First-principles data

- Al4 Ni3 (C2/m, monoclinic), (0 0 1)-oriented surface, film thickness 9.1 Å: vdW-DF-cx E_vac − E_F 4.3 eV
- Fe1 Si2 V1 (P21, monoclinic), (1 0 0)-oriented surface, film thickness 4.6 Å: DFT-PBE (remark: doubtful) E_vac − E_F 4.5 eV
- Cd2 I1 P3 (C2/c, monoclinic), (0 0 1)-oriented surface, film thickness 14.7 Å: DFT-r2SCAN (remark: doubtful: a missing or small moment may come from starting with too little spin, or none) E_vac − E_F 5.0 eV
- Nb2 Se6 Ta1 (C2/m, monoclinic), 2D slab, 2 layers thick: vdW-DF-cx E_vac − E_F 5.3 eV